oxygen vacancy near the interface between amorphous Al$_2$O$_3$ and ZnO(11$\bar{2}$0), 0.5 Å from interface 1 on the amorphous Al$_2$O$_3$ side by r2SCAN (remark: one site in one model; one charge is only metastable; a lower structure may be missing; the same calculation in HSE06 missed its lab check) → defect transition level (+2/0) above E$_V$ of ZnO 2.49 eV